r2SCAN+U gives AgPdCrO<sub>4</sub> (Imma) a formation energy per atom of -1.16 eV atom⁻¹.